Simulation summary

Task: estimate the DFT-PBEsol result for LiCaMg3B3N6 [R-3m].
Answer: formation energy -0.9 eV per atom